| Compound | Symmetry | Method | Remark | E_form [eV per atom] |
|---|---|---|---|---|
| Mg4PdPtH8 | Cmmm | TM | doubtful: it includes the strain energy of another functional's geometry | -0.3 |